crystal; system; theory; remark; electron energy at which the ionization cross section peaks [eV]
gaseous NC4H8; name: the neutral radical of the pyrrolidino ligand; binary-encounter-Bethe (BEB) theory on Hartree-Fock orbitals with an ωB97M-V threshold; not checked against measurements; 78